First-principles data

Formula; Symmetry; expt.; Functional; Result
monoclinic GdAu₂(SO₄)₄; C2/m; -; r2SCAN shifted to the HSE06 gap; "long-wavelength refractive index 1.83; ε∞ 3.34; n(589 nm) 1.97; double refraction at long wavelengths 0.214; optical birefringence at 589 nm 0.439; absorption threshold for vertical transitions at α = 1 μm⁻¹ 2.10 eV"
tetragonal Cs₃WF₆; P4/mnc; -; r2SCAN+U shifted to the HSE06 gap; "long-wavelength refractive index 1.57; ε∞ 2.46; n(589 nm) 1.58; double refraction at long wavelengths 0.005; optical birefringence at 589 nm 0.005; absorption threshold for vertical transitions at α = 1 μm⁻¹ 4.70 eV"
monoclinic KTl₂UBr₈; P2/m; -; r2SCAN+rVV10 shifted to the HSE06 gap; "long-wavelength refractive index 2.03; ε∞ 4.12; n(589 nm) 2.22; double refraction at long wavelengths 0.129; optical birefringence at 589 nm 0.114; absorption threshold for vertical transitions at α = 1 μm⁻¹ 1.61 eV"
tetragonal AgInGeSe₄; I4̄; -; r2SCAN+rVV10 shifted to the HSE06 gap; "long-wavelength refractive index 2.65; ε∞ 7.01; n(589 nm) 3.04; double refraction at long wavelengths 0.058; optical birefringence at 589 nm 0.114; absorption threshold for vertical transitions at α = 1 μm⁻¹ 2.04 eV"
trigonal MgCO₃; P321; "MgCO3 (magnesite, R-3c): size of the birefringence 0.191 (at 589 nm); MgCO3 (trigonal): refractive index 1.7 (at 589 nm, higher of two listed values)"; r2SCAN shifted to the HSE06 gap; "long-wavelength refractive index 1.64; ε∞ 2.67; n(589 nm) 1.65; double refraction at long wavelengths 0.188; optical birefringence at 589 nm 0.197; Abbe coefficient 71"
Ga2GeSe6; C2/c; -; r2SCAN+rVV10 shifted to the HSE06 gap; "long-wavelength refractive index 2.51; ε∞ 6.28; n(589 nm) 2.74; double refraction at long wavelengths 0.274; optical birefringence at 589 nm 0.353; absorption threshold for vertical transitions at α = 1 μm⁻¹ 2.43 eV"
tetragonal Y₂Be₂GeO₇; P4̄2₁m; -; r2SCAN shifted to the HSE06 gap; "long-wavelength refractive index 1.83; ε∞ 3.34; n(589 nm) 1.85; double refraction at long wavelengths 0.029; optical birefringence at 589 nm 0.031; Abbe coefficient 57"
orthorhombic TaIBr₃; Immm; -; r2SCAN+rVV10 shifted to the HSE06 gap; "long-wavelength refractive index 2.40; ε∞ 5.75; n(589 nm) 2.66; double refraction at long wavelengths 0.270; optical birefringence at 589 nm 0.374; absorption threshold for vertical transitions at α = 1 μm⁻¹ 1.92 eV"